First-principles data

| Compound | Symmetry | Case | Functional | Remark | Result |
|---|---|---|---|---|---|
| amorphous In-Ga-Zn oxide (In:Ga:Zn = 2:1:3) | - | Zn atom (bonded to 4 O; 3.26 Å from the defect) at an O vacancy holding one H (charge -1; as H on metal; the missing O was bonded to 1 In and 2 Zn; nearest metals Zn at 1.2 Å, In at 1.8 Å, Zn at 2.0 Å, Zn at 3.2 Å and Zn at 3.3 Å) | DFT (r2SCAN) | such values missed their lab check; a learned potential made the glass; it may ionize in a larger cell; metals trap two of the electrons, and in HSE06 such forms are almost never as stable as charge +1 | ⁶⁷Zn quadrupole coupling C_Q (eQV_zz/h) -29.1 MHz; electric field gradient asymmetry parameter 0.50 |
| hexagonal La2O3 | - | hydrogen–hydrogen complex (H_{i}–H_{i}), charge 0, atom: O with 4 La at 2.33 to 2.46 Å, 2.4 Å from the defect | HSE06 ΔSCF on r²SCAN geometries | such values missed their lab check | oxygen 1s core-electron binding energy minus its value at the same site in the defect-free lattice -0.06 eV; ΔEB(O 1s) relative to the perfect-crystal O site average 0.07 eV |
| otherwise hydrogen-covered InN(0001) surface | - | reaction OH* + H* → H2O(g) (recombinative desorption) at two neighbouring top atoms (In-OH and In-H), three out of four top-layer atoms carry H, 1.30 nm² simulation cell | rev-vdW-DF2//r²SCAN+rVV10 | r2SCAN+rVV10 missed its lab check on barriers; a structure isn't fully relaxed; its electronic state is in doubt; the surface rearranged as it relaxed | reverse barrier from the adsorbed products 0.86 eV |
| CdTe | - | phosphorus–phosphorus complex (PTe–PTe), charge +2, C1 symmetry, local vibrational mode: the 3rd highest of 7 found about its light atoms, shared by the defect's P and P | PBEsol at r²SCAN's lattice | - | harmonic vibrational frequency (64-site supercell, single k-point) 307 cm-1 |
| reaction Ru(dmpd)2* + O* → Ru(CH3C(CH)CHC(CH2)CH3)(dmpd)* + OH* on Ru(0001) precovered with 5.0 O per nm² | - | 1.59 nm² cell, dmpd: 2,4-dimethylpentadienyl | RPBE//rev-vdW-DF2 | - | Ea relative to separately adsorbed reactants 1.25 eV |
| gaseous In(O2CH) | - | name: (formato)indium | binary-encounter-Bethe (BEB) theory on G0W0 levels//ωB97X-D3(BJ) | not checked against measurements | total ionization cross section at an incident electron energy of 10 eV 0.0979 Å²; total ionization cross section at an incident electron energy of 12 eV 0.530 Å²; total ionization cross section at an incident electron energy of 15 eV 1.47 Å²; total ionization cross section at an incident electron energy of 20 eV 3.25 Å²; total ionization cross section at an incident electron energy of 30 eV 5.94 Å²; total ionization cross section at an incident electron energy of 50 eV 8.63 Å² |
| O interstitial near the amorphous ZrO2/amorphous Al2O3 interface | - | in amorphous Al2O3, 4.9 Å away from interface 1, relaxed coordination 2 × Al + 1 × O in charge state +2 and 4 × Al in charge state -2 | TASK | one site in one model; shallow levels aren't counted; includes a wider rearrangement of the stack | most stable defect charge state with the Fermi energy at the amorphous ZrO2 valence-band edge 0.00 e; defect charge state with the Fermi level at the conduction band edge of amorphous ZrO2 -2 e |
| β-Si3N4(0001) (NH2: 6.0 nm⁻², NH: 6.0 nm⁻²) | - | band of the rock of NH2 bonded to Hf and N (mixed with the twist of NH2 bonded to Hf and N; one mode per cell) at the reacting site after the step N-HfCl3* + N2H4 → N-HfCl2(NHNH2)* + HCl (earlier: HfCl4 binds at N-H and loses Cl as HCl), 1.5 nm² surface cell | DFT (PBEsol) | such values missed their lab check in r2SCAN+rVV10; the product may have lower forms; less sure, as it couples to atoms that were held | harmonic frequency 575 cm-1 |
| isolated Co adatom at the B-type step (triangular microfacet) on Au(111) | - | - | transition-state theory on RPBE with r²SCAN+rVV10's prefactor | the same calculation in r2SCAN+rVV10 missed its lab check on barriers; the prefactor is assumed, and may be tenfold off; only a scale, as the barrier is under 3 kT | step-edge exchange rate per path for adatom descent at 25 °C 1.8e+11 s⁻¹; step-edge exchange rate per path for adatom descent at 100 °C 2.8e+11 s⁻¹; step-edge exchange rate per path for adatom descent at 250 °C 4.6e+11 s⁻¹; step-edge exchange rate per path for adatom descent at 400 °C 6.2e+11 s⁻¹ |
| TaN | P-62m, #189 | titanium-on-tantalum substitution (TiTa), most stable of the symmetry-inequivalent sites | DFT (r2SCAN) | - | net Bader charge of titanium 1.74 e; local magnetic moment on Ti 0 Bohr magnetons; defect relaxation volume -2.3 Å³; nearest Ti–N separation 2.16 Å |
| amorphous In-Ga-O with In:Ga = 2:1 | - | In atom (with a share of the trapped electrons; neighbours O at 2.20, 2.20, 2.26, 2.27 and 2.42 Å; nearest metal In at 2.84 Å; 3.72 Å from the defect) at interstitial H (charge -1; as a hydroxyl; nearest metals In at 2.5 Å, In at 2.6 Å, In at 2.7 Å, Ga at 2.8 Å and Ga at 3.1 Å) | LAK ΔSCF on r²SCAN geometries | not checked against measurements; a learned potential made the glass; metals trap two of the electrons, and in HSE06 such forms are almost never as stable as charge +1; includes a lasting rearrangement of the glass; without the cell's charged background, about 0.2 eV higher per unit of positive charge | core-electron binding energy shift ΔCEBE of In 3d from the In mean in the defect-free film -0.18 eV |
| NbAs | I4_1md, #109 | freestanding 1.13-nm-thick (112)-oriented thin film, asymmetric slab of 10 atomic layers, ordered N adlayer of 3.2 atoms/nm² on the Nb-terminated top surface, T = 300 K, transport along [1-10] | RPBE on rescaled r²SCAN geometries | not checked against measurements; functionals differ widely on its moments | ballistic-limit G/W (chemical potential shift Δμ = -0.2 eV) 2.38 G₀/nm; ballistic-limit G/W (chemical potential shift Δμ = -0.1 eV) 1.79 G₀/nm; ballistic-limit G/W (chemical potential shift Δμ = +0.1 eV) 2.27 G₀/nm; ballistic-limit G/W (chemical potential shift Δμ = +0.2 eV) 2.32 G₀/nm |
| monoclinic ZrO2 | P21/c | Cl on O's site next to a vacancy of O, charge 0, spin 1/2, on the O site with 3 Zr at a mean 2.09 Å and the O site with 3 Zr at a mean 2.09 Å, about C1 symmetry, nucleus: O with 4 Zr at 2.11 to 2.29 Å, 2.11 Å from the atom with the most spin | r²SCAN on HSE06 geometries | - | ¹⁷O quadrupolar coupling constant CQ -0.36 MHz; site spin magnetisation (Voronoi-cell integration) 0.072 electrons |
| amorphous-phase MgSiO3 | - | one Ar atom, at one cell's bottleneck, in a ring of 5 Mg, 2 Si and 7 O atoms, centred 1.27 Å from the nearest atom of the undisturbed glass, closest contact Ar to O 2.48 Å, at the transition state | r²SCAN+rVV10 | a learned potential made the glass; bonds of the glass change | highest harmonic frequency of the guest (host atoms fixed) 280 cm-1; ω_harm of the guest (2nd highest mode, fixed host) 200 cm-1 |
| GaP | - | sulfur–vacancy complex (SP–VGa), ground-state configuration in each charge state | hybrid DFT (HSE06) | the spin is unsure; not checked against measurements | E(0/1-) - E_VBM 0.55 eV; dε(0/-1)/dP, referenced to the VBM -11 meV/GPa; pressure coefficient of the (0/-1) transition level relative to the conduction band, as depth below the CBM -9 meV/GPa |
| H:Si0.5Ge0.5(100)-2×1 with both atoms of every dimer singly H-terminated | - | band of the antisymmetric N-C stretch of CH3 bonded to N (3 modes per cell) at the reacting site after the step Si-H* + Hf(NMe2)4 → Si-Hf(NMe2)3* + HNMe2, 1.2 nm² surface cell | rev-vdW-DF2 | one random arrangement of the alloy; the product may have lower forms | intensity-weighted centroid of the harmonic frequencies 1155 cm-1 |